| crystal | system | theory | remark | result |
|---|---|---|---|---|
| reaction Rh(cod)Cp(g) → Rh(s) + 35/4 C(s) + 17/4 CH4(g) | cod: 1,5-cyclooctadiene | r²SCAN+rVV10//rev-vdW-DF2 | this method missed its lab check, putting depositions too far uphill | reaction energy without zero-point or thermal corrections -5.47 eV; Δ_rG at 200 °C, p_i = 1 bar for every gas -7.75 eV; Δ_rG at 300 °C, p_i = 1 bar for every gas -8.17 eV; Δ_rG at 400 °C, p_i = 1 bar for every gas -8.58 eV |
| Σ43 (335)[1-10] symmetric tilt grain boundary in CsCl-type IrAl | - | PBEsol + SOC + Landauer transport | the same calculation in r2SCAN missed its lab check on pure metals' clean boundaries; may not be converged | ASR (area-specific resistance) 4.47 fΩ m²; ⟨R⟩, average electron reflection probability 57.8 %; Landauer conductance per unit cross-sectional area 0.1294 ×10¹⁵ S/m² |
| amorphous mixed oxide of indium, gallium and zinc in the atomic proportions 2:2:1 | In atom (bonded to 5 O; 3.18 Å from the defect) at interstitial H (charge -1; as a hydroxyl; nearest metals Ga at 2.4 Å, Zn at 2.6 Å, Zn at 2.6 Å, In at 2.8 Å and Ga at 2.9 Å) | r2SCAN meta-GGA | such values missed their lab check, which had only other elements; a learned potential made the glass; it may ionize in a larger cell; metals trap two of the electrons, and in HSE06 such forms are almost never as stable as charge +1; the sign means little, as η is near 1 | C_Q(¹¹⁵In) 218 MHz; quadrupole asymmetry parameter η 0.90 |
| gas-phase dissociative ionization e⁻ + SnMe(OMe) → SnMe⁺ + OCH3 + 2 e⁻ | - | CCSD(T)//ωB97X-D3(BJ) | not checked against measurements | thermodynamic threshold energy at 0 K 10.23 eV |